First-principles data

MnCr3Ta2 (Cmmm)
functional: r2SCAN
remark: doubtful
ΔE_mix vs. Cmmm Cr5Mn and Cmmm Ta5Mn: 52.12 meV atom⁻¹